Simulation summary

Crystal	Space group	Method	Softest optical mode frequency at q = 0 (negative if unstable) [1/cm]
MnFe8Pt3Pd4	P4mm	DFT-PBEsol	34.30
AuSnSb	No. 216	optB88-vdW	79.56